Computed values

According to rev-vdW-DF2, the band of the bend of H bonded to Si and Sn (the higher in wavenumber of 2 such; one mode per cell) at the reacting site after the step SnH4(g) → SnH3* + H* (at neighbouring atoms of two dimers in one row (bare Si and bare Ge)) on clean Si(001)-2×1 (2.4 nm² cell) (remark: not checked against measurements; the product may have lower forms) has an IR intensity per cell with the field normal to the surface of 0.3 km/mol. At the rev-vdW-DF2 level, the band of the Si-O stretch of O bonded to Hf and Si (mixed with the Hf-O stretch of O bonded to Hf and Si; one mode per cell) at the reacting site before the step Hf-O-H* + AlMe3 → Hf-O-AlMe2* + CH4 (earlier: HfCl4 binds at O-H and loses Cl as HCl, then H2O replaces the grafted group's Cl with OH, releasing HCl (three times)) on α-cristobalite SiO2(101) surface with 4.9 single silanol groups per nm² (cell area 1.6 nm²) (remark: not checked against measurements) shows an IR intensity per cell with the field normal to the surface of 410 km/mol. According to rev-vdW-DF2, the band of the Al-C stretch of CH3 bonded to Al (mixed with the rock of CH3 bonded to Al; one mode per cell) at the reacting site before the step Cl* + AlMe2* → AlMe2Cl (earlier: AlMe2Cl monomer dissociates at its bond to Cl) on bare Ir(111) (1.0 nm² cell) (remark: not checked against measurements) has an IR intensity per cell with the field normal to the surface of 10 km/mol. At the r2SCAN+rVV10 level, the band of the bend of OH bonded to Ga and In (the highest in wavenumber of 4 such; one mode per cell) at the reacting site before the step O-H* + O-AlCl2* → (O)2AlCl* + HCl (earlier: AlCl3 monomer binds at O-H and loses Cl as HCl) on amorphous InGaZnO4 with 6.9 OH per nm² (1.2 nm² cell) (remark: not checked against measurements; one small patch, and a learned potential made the glass; other bonds also changed, which the equation doesn't show) shows an IR intensity per cell with the field normal to the surface of 5.8 km/mol. At the r2SCAN+rVV10 level, the band of the C-H stretch of CH3 bonded to C (the higher in wavenumber of 2 such; 2 modes per cell) at the reacting site after the step SiH3(NiPr2) → SiH3* + NiPr2* on bare Mo(110) (1.1 nm² cell) (remark: not checked against measurements; the product may have lower forms) shows an IR intensity per cell with the field normal to the surface of 18 km/mol. At the PBEsol level, the band of the umbrella of CH3 bonded to O (one mode per cell) at the reacting site before the step OMe* + H* → MeOH (earlier: MeOH dissociates at a bond to H) on Ru(0001) with no preadsorbed species (cell area 1.0 nm²) (remark: not checked against measurements) shows an IR intensity per cell with the field normal to the surface of 1.6 km/mol. At the rev-vdW-DF2 level, the band of the torsion of CH3 bonded to N (3 modes per cell) at the reacting site after the step Hf(NMe2)4 → Hf(NMe2)3* + NMe2* on bare Al(111) (1.1 nm² cell) (remark: not checked against measurements; the product may have lower forms) shows an IR intensity per cell with the field normal to the surface of 4.3 km/mol. According to PBEsol, the band of the O-H stretch of OH bonded to Mo (one mode per cell) at the reacting site after the step O-MoCl4* + H2O → O-MoCl3(OH)* + HCl (earlier: MoCl5 binds at O-H and loses Cl as HCl) on hydroxylated α-Al2O3(0001) (15.3 bridging OH/nm²) (cell area 1.4 nm²) (remark: not checked against measurements; the product may have lower forms) has an IR intensity per cell with the field normal to the surface of 0.1 km/mol. At the rev-vdW-DF2 level, the band of the rock of CH3 bonded to Si (the highest in wavenumber of 3 such; 3 modes per cell) at the reacting site after the step N-H* + SiMe3(NMe2) → N-SiMe3* + HNMe2 on NH2/NH-terminated β-Si3N4(10-10) (4.5 NH2 nm⁻², 4.5 NH nm⁻²) (cell area 1.3 nm²) (remark: not checked against measurements; the product may have lower forms) shows an IR intensity per cell with the field normal to the surface of 38 km/mol. At the rev-vdW-DF2 level, the band of the antisymmetric deformation of CH3 bonded to C (mixed with the scissor of CH2 bonded to C and N; 6 modes per cell) at the reacting site after the step O-H* + Hf(NEtMe)4 → O-Hf(NEtMe)3* + HNEtMe on Ge(100)-(2×1), with one OH and one H on each dimer, and every OH on the same side of the row (1.3 nm² cell) (remark: not checked against measurements; the product may have lower forms) shows an IR intensity per cell with the field normal to the surface of 7.0 km/mol. According to PBEsol, the band of the bend of OH bonded to two Hf (the 2nd highest in wavenumber of 3 such; 3 modes per cell) at the reacting site after the step O-H* + O-MoO2Cl* → (O)2MoO2* + HCl (earlier: MoO2Cl2 binds at O-H and loses Cl as HCl) on hydroxylated monoclinic HfO2(001) (bridging OH density 7.6 nm⁻²) (cell area 1.1 nm²) (remark: not checked against measurements; the product may have lower forms) has an IR intensity per cell with the field normal to the surface of 56 km/mol. According to rev-vdW-DF2, the band of the W-C stretch of CH bonded to two C and W (mixed with the skeletal bend at CH bonded to two C and two W; skeletal bend at CH bonded to two C and W; the lower in wavenumber of 2 such; one mode per cell) at the reacting site after the step aniline → NHPh* + H* (aniline dissociates at a bond to H) on W(110) with no preadsorbed species (cell area 1.1 nm²) (remark: not checked against measurements; the product may have lower forms) has an IR intensity per cell with the field normal to the surface of 0.2 km/mol. At the PBEsol level, the band of the N-C stretch of CH3 bonded to N (mixed with the C-C stretch of CH3 bonded to C; the 3rd highest in wavenumber of 3 such; 2 modes per cell) at the reacting site after the step N-H* + Hf(NEtMe)4 → N-Hf(NEtMe)3* + HNEtMe on saturated AlN(10-10) with one Al–NH2 bond per topmost Al and one N–H bond per topmost N (cell area 0.9 nm²) (remark: not checked against measurements; the product may have lower forms) shows an IR intensity per cell with the field normal to the surface of 6.1 km/mol. According to r2SCAN+rVV10, the band of the skeletal bend at CH bonded to two C and Ru (the lower in wavenumber of 2 such; 2 modes per cell) at the reacting site after the step RuCp2 → Ru(C5H5)* + C5H5* on Ta(110) with no preadsorbed species (cell area 1.2 nm²) (remark: not checked against measurements; the product may have lower forms) has an IR intensity per cell with the field normal to the surface of 0.0 km/mol. At the rev-vdW-DF2 level, the band of the symmetric stretch of H bonded to B and Si (mixed with the antisymmetric stretch of H bonded to B and Si; one mode per cell) at the reacting site after the step B2H6(g) → BH3* + BH3(g) (at the two atoms of one dimer (bare Si and bare Si)) on otherwise H-covered Si0.25Ge0.75(001)-2×1 (2.5 nm² cell) (remark: not checked against measurements; the product may have lower forms) shows an IR intensity per cell with the field normal to the surface of 5.8 km/mol.